Crystal; Symmetry; Case; Method; Remark; Heat of solution at saturation [eV]; Change of volume [Å³ per solute atom]
rock-salt NbN; -; isolated Ga solute atom; r²SCAN; it replaces Nb; 1.66; -1.5
AlTi7N8; Fm-3m, #225; isolated Sc solute atom; r²SCAN; it replaces Al; -1.06; 5.1